When a film, in (0001) orientation, of N4Si3 (thickness of about 7 Å, with substitution of the outermost N by Sb) is calculated with LDA, the electron affinity is 4.08 eV.